Calculated properties

Compound	Case	Theory	Remark	Mean length of the stretching bonds [Å]
amorphous SiO₂ with 4.1 OH/nm²	band of the O-H stretch of OH bonded to Si (2 modes per cell) at the reacting site before the step O-H* + SiCl4 → O-SiCl3* + HCl, lateral cell size 1.5 nm²	rev-vdW-DF2	one small patch, and a learned potential made the glass	0.970
Si(100)-p(2×2) (clean, buckled dimers)	band of the antisymmetric C-H stretch of CH3 bonded to Si (6 modes per cell) at the reacting site after the step SiMe3(NMe2) → SiMe3* + NMe2*, lateral cell size 1.2 nm²	PBEsol	the product may have lower forms	1.104